Simulation summary

Task: estimate the B2GP-PLYP-D3(BJ)//ωB97X-D3(BJ) result for the gas-phase dissociative ionization e⁻ + P2H4 → PH2PH⁺ + H + 2 e⁻ (parent molecule: diphosphane) (remark: not checked against measurements).
Answer: thermochemical threshold energy at 0 K 11.12 eV

Task: estimate the r²SCAN-D4//ωB97X-D3(BJ) result for the gas-phase dissociative ionization e⁻ + IrCp(CO)(CNMe) → IrCp(CNMe) + CO⁺ + 2 e⁻ (CNMe: methyl isocyanide) (remark: not checked against measurements; a ground state's spin is unsure).
Answer: thermochemical threshold energy at 0 K 17.00 eV